formula  space group  system  functional  remark  result
Au4CuPd3  No. 65  -  r²SCAN  -  density 15.33 g/cm³; mean distance to the nearest neighbour 2.783 Å; lattice constant a 7.830 Å; lattice constant b 8.067 Å; lattice constant c 4.015 Å; mean distance from Cu to its 12 nearest neighbours 2.805 Å
Zn4Sc3Si2  No. 189  (10-10) face, 16.7 Å thick  GGA-PBEsol  -  work function 3.41 eV
Co4FeTa  No. 216  neutral vacant Ta site, 24-atom host supercell, chemical potentials taken from the elemental phases  HSE  doubtful: it includes the strain energy of another functional's geometry  defect formation energy 2.39 eV
wurtzite InP  -  Re-for-In substitution, sublattice concentration 1/18  SOGGA  -  calculated gap between filled and empty levels 0.153 eV
Y2CaO4  No. 227  Pb-for-Y substitution, sublattice concentration 1/16  r²SCAN  -  calculated widest gap near the Fermi level 2.727 eV; calculated gap between filled and empty levels 0.423 eV
Ga5In4Zn  No. 1  Tl-for-Ga substitution (site 2 of 5), sublattice concentration 1/15  BEEF-vdW  doubtful: it includes the strain energy of another functional's geometry  substitution energy 0.19 eV
B3NPAs  No. 8  neutral vacant B site (next to 2 N), 24 atoms/cell  r²SCAN  -  largest shift of a host atom 0.270 Å
ordered Sc0.4In0.2Ga0.4N  No. 12  -  r²SCAN  -  shortest distance between two atoms 2.073 Å
Sr3SiO  No. 74  Sn-for-Si substitution, sublattice concentration 1/8  r²SCAN  -  lattice constant a 7.129 Å; lattice constant b 10.10 Å; lattice constant c 7.169 Å; mean distance from the doped site to its 12 nearest neighbours 3.619 Å; change in volume per atom 0.852 %
PdNaKSe2  No. 36  (110) face, 3.6 Å thick  HSE  -  electron affinity 2.30 eV
AlB2P2As  No. 36  neutral antisite B on the As sublattice, 72-atom host supercell, chemical potentials taken from the elemental phases  optB88-vdW  doubtful: it includes the strain energy of another functional's geometry  defect formation energy 1.48 eV
La3RhNi2Sn3  P-62m  (10-10) surface, 12.8 Å film  HISS  doubtful: it includes the strain energy of another functional's geometry  surface energy 1.16 J/m2
Co4Pd3Pt3Ni2  P1  -  EAM (force field)  -  bulk modulus 211 GPa
Al5Ni2RuTi2  No. 123  (101) face, 8.6 Å thick  r²SCAN  -  work function 3.92 eV
Hg3Y  No. 194  (10-10) face, 11.3 Å thick  GGA-PBEsol  -  surface energy 0.92 J/m2
NbCoSr2O6  No. 225  neutral antisite Nb on the Co sublattice, 40-atom host supercell, chemical potentials taken from the elemental phases  mBEEF  doubtful: it includes the strain energy of another functional's geometry  defect formation energy -2.02 eV
rhombohedral CuLaO3  -  Te-for-Cu substitution, sublattice concentration 1/8  r²SCAN  -  lattice constant a 5.582 Å; lattice constant c 13.29 Å; mean distance from the doped site to its 6 nearest neighbours 1.905 Å; change in volume per atom 4.371 %
Pd2Nb  No. 71  Zn-for-Pd substitution, sublattice concentration 1/18  HSE  doubtful: it includes the strain energy of another functional's geometry  substitution energy 0.33 eV
AlCuPt  No. 216  (110) face, 10.2 Å thick  r²SCAN  -  surface energy 1.31 J/m2
ordered K0.2Na0.8I  No. 139  -  r²SCAN  -  mean electron mass 0.30 m_e
GaRuMg  -  (110)-oriented film, thickness ≈ 14 Å, In substituted for the outermost Ga  HISS  -  density of states within about 0.2 eV of the Fermi level 0.360 states/eV per atom
Al2AsSb  R-3m  (010) surface, 9.5 Å film  LDA  doubtful  density of states within about 0.2 eV of the Fermi level 0.398 states/eV per atom
Ga2BP3  No. 8  (010) face, 16.3 Å thick  HISS  -  ionization energy 5.87 eV
ordered Hf0.875Ti0.125C  No. 123  neutral vacant C site (site 2 of 4), 32 atoms/cell  GGA-PBEsol  -  density of states within about 0.4 eV of the Fermi level 0.187 states/eV per atom